First-principles data

formula, symmetry, system, functional, DOS within ~0.2 eV of E_F [states/eV per atom], unscreened plasma energy averaged over polarisation directions [eV], "ħω_p,ab [eV]", c-axis Drude plasma frequency [eV], ⟨ρλ⟩ (orientational average) [10⁻¹⁶ Ω m²], in-plane ρ_0 × λ (⊥ c) [10⁻¹⁶ Ω m²]
PtAl₂BaSi, "I4mm, No. 107", on the lattice of BaMg2PtSi, r²SCAN, 0.440, 4.487, 4.823, 3.727, 15.89, 13.67